When Na on the Mo site in 2H-MoSe2 (atoms exchanged with reservoirs of the pure elements) is calculated with rev-vdW-DF2 with HSE06 band edges (remark: not checked against measurements), the formation energy with Fermi level in mid gap is 4.35 eV and the most stable charge with Fermi level in mid gap is -1 e.
When the aqueous cleavage of the Si-O bond of Si(OH)3-OB(OH)3⁻ (a cluster model of borosilicate glass) by HF with H3O⁺ (associative route in 1 M pre-associated etchant with 3 extra explicit solvent waters) is calculated with LC-ωPBE-D3(BJ)/SMD//B3LYP-D4 (remark: this method missed its lab check), the Gibbs energy of the reactant complex relative to the separated reactants (25 °C) is -31.7 kJ/mol, the Gibbs energy of the first transition state relative to the separated reactants (Si-F forms, 25 °C) is 19.2 kJ/mol, the Gibbs energy of the first intermediate relative to the separated reactants (adduct, 25 °C) is 6.3 kJ/mol, the Gibbs energy of the second intermediate relative to the separated reactants (adduct, 25 °C) is -3.9 kJ/mol, the Gibbs energy of the third transition state relative to the separated reactants (H transfer, 25 °C) is 2.7 kJ/mol and the Gibbs energy of the third intermediate relative to the separated reactants (adduct, 25 °C) is -0.1 kJ/mol.
We ran RPBE//r2SCAN+rVV10 on the clean Al(100) surface after uptake of 18.9 O atoms/nm² (1.27 nm^2 surface supercell) (remark: a rebuilt layer, which a real surface needn't reach; r2SCAN+rVV10 missed its lab check on level shifts) and found that its work function is 3.39 eV and its change in work function from the unmodified surface is -0.85 eV.
When wurtzite Al0.75Sc0.25N doped with 12.5% Y on the cation sites (stress-free, Al30Sc12Y6N48 SQS supercell, one configuration) is calculated with HSE06 (remark: the same calculation in r2SCAN+rVV10 missed its lab check), the electromechanical coupling kt² is 21.1 %.
We ran transition-state theory on rev-vdW-DF2//r2SCAN+rVV10 on bis(2,4-dimethylpentadienyl)ruthenium adsorbed on a full inhibitor layer of (dimethylamino)trimethylsilane (bound by SiMe3(NMe2) → SiC5H14N* + ½ H2; 1.9 per nm²) on bare Ru(0001) (1.57 nm² cell, gas at 10 Pa) (remark: not checked against measurements; with estimated vibrations) and found that its log10 of the equilibrium fractional coverage by the intact molecule, ignoring reactions (250 °C) is -14.5.
We ran r2SCAN on the O atom (of those within 4 Å) whose 1s level changes most at an O vacancy (charge +2) in amorphous InGaZnO_x (In/Ga/Zn molar ratio 1/4/1) (remark: such values missed their lab check; a learned potential made the glass; some sites include a lasting rearrangement of the glass) and found that its size of the quadrupole coupling C_Q of ¹⁷O (mean over 8 sites) is 4.65 MHz, its size of the quadrupole coupling C_Q of ¹⁷O (lowest of 8 sites) is 3.45 MHz, its size of the quadrupole coupling C_Q of ¹⁷O (highest of 8 sites) is 6.68 MHz and its scatter (1σ) of the size of the quadrupole coupling C_Q of ¹⁷O (over 8 sites) is 1.16 MHz.
When the Al_Ni substitutional defect at the Σ11 (113) symmetric [1-10]-tilt grain boundary in fluorite NiSi2 (area per solute atom of 0.72 nm²) is calculated with RPBE (remark: not checked against measurements), the segregation energy from a substitutional site in bulk NiSi2 (negative if bound) (most stable site) is -0.47 eV.
When the electron-induced dipolar dissociation of gaseous CH3F into F⁻ and CH3⁺ is calculated with CCSD(T)//ωB97X-D3(BJ) (remark: not checked against measurements), the thermochemical threshold energy at 0 K is 11.13 eV.